Calculated properties

tetragonal ordered Sc0.75Al0.25N (I4/mmm), +0.5% biaxial strain in the (001) plane
functional: PET-MAD-S 1.6 (machine-learned potential)
lowest ω_opt(Γ) (< 0 if imaginary): -62.33 1/cm

InGa3Se2S2 (P3m1), at 1.5 GPa
functional: PBE+D3(BJ)
ΔV/V_0: -4.157 %

TaMoC2 (P4/mmm)
functional: r2SCAN meta-GGA
DOS within ~0.2 eV of E_F: 0.445 states/eV per atom
mean carrier speed at the Fermi energy: 7.161 10⁵ m/s
G_H: 197.5 GPa
VRH Young's modulus: 496.8 GPa
c11: 593.9 GPa
c12: 264.6 GPa

Ag5CuSn2 (Pm)
functional: PET-OMat-S (machine-learned potential)
volume per atom: 19 Å^3/atom

monoclinic HfWTi2O8 (Cm), +1.5% uniaxial strain along [010]
functional: DFT-LDA
DOS within ~0.4 eV of E_F: 0.316 states/eV per atom
strain energy: 2.654 meV/atom
σ (uniaxial, tension positive): 4.897 GPa

orthorhombic TiNb2CN2 (Imm2), +2.25% uniaxial strain along [001], other dimensions held
functional: DFT (PBEsol)
DOS within ~0.2 eV of E_F: 0.351 states/eV per atom
strain energy: 7.785 meV/atom
σ (uniaxial, tension positive): 10.58 GPa

orthorhombic IrCuAl2 (Cmme), +1.2% biaxial strain in the (010) plane
functional: PET-OMAD-S (machine-learned potential)
volume per atom: 13 Å^3/atom

Ga3AlAs4 (Cm), +1% biaxial strain in the (001) plane
functional: GFN1-xTB (tight binding)
volume per atom: 24 Å^3/atom

monoclinic LaLuTa2O8 (C2)
functional: r2SCAN+rVV10
remark: doubtful
conduction-band effective mass: 1.53 m0

WSnTe4, sheet
functional: HSE06 hybrid DFT
computed band gap: 0.0 eV

MgZnSn2O6 (R3), +2.4% biaxial strain in the (0001) plane
functional: PBE+D3
volume per atom: 12 Å^3/atom

InCuO (Cmme)
functional: DFT (PBEsol)
remark: doubtful: the average over energy may be far from the value at the Fermi level itself, and can even change the other way
DOS within ~0.4 eV of E_F: 0.163 states/eV per atom